crystal & system & method & remark & result \\
\hline
the fcc Cu(111) / 3 atomic planes of Ta-terminated WC-type TaN(0001) / fcc Cu(111) junction & listed from the bottom up, matched at 4:3:4 surface cells, strained by up to 0.4%, each crystal's close-packed rows turned from the last one's by 30° then 30°, the two leads twinned & DFT (r2SCAN) & an idealized interface & σ$_{Bader}$(Cu, bottom) -3.7 e/nm²; Bader charge transfer per unit area, TaN (positive when the TaN donates electrons) 7.4 e/nm²; electrons lost per unit area by the upper Cu (Bader analysis, negative if gained) -3.7 e/nm² \\
fcc Cu/fcc Rh (001) interface & listed bottom to top, common cell with 10:9 surface unit cells, peak strain 0.4%, successive crystals' close-packed directions rotated 18° & DFT (r2SCAN) & an idealized interface & σ$_{Bader}$(Cu, bottom) 1.2 e/nm²; electrons lost per unit area by the upper Rh (Bader analysis, negative if gained) -1.2 e/nm² \\